First-principles data

1. bare α-Al2O3(0001), S atom (bonded to 2 C) of intact adsorbed thiophene, coverage 0.73 per nm²: r2SCAN+rVV10 shortest bond length S-C 1.70 Å, longest bond length S-C 1.71 Å, height above the adsorbate-free surface's top heavy atom 3.0 Å